hafnium indium nitride (Hf3InN2) in P6_3/mmc | DFT-LDA | density of states within about 0.4 eV of the Fermi level: 0.448 states/eV per atom
intermetallic Pd10CdNi in C2/m | r2SCAN meta-GGA | density of states within about 0.4 eV of the Fermi level: 1.071 states/eV per atom | spin polarisation near the Fermi level: -30.16 % | shear modulus (Hill average): 53.20 GPa | Young's modulus (Hill average): 144.6 GPa | largest spin moment on one atom: 1.302 μB | energy of mixing from Pd5Ni and Pd5Cd in the C2/m structure: 2.598 meV/atom
intermetallic Fe6Co3PtNi2 in P4/mmm, Pd_Ni defect, x_Pd = 25% | mBEEF | density of states within about 0.4 eV of the Fermi level: 0.642 states/eV per atom | spin polarisation near the Fermi level: -58.40 % | net spin moment of the cell: 49.04 μB | largest spin moment on one atom: 3.036 μB
HfZrAsP in P-3m1, neutral Hf vacancy, 32-atom cell | r2SCAN+SOC | density of states within about 0.4 eV of the Fermi level: 0.345 states/eV per atom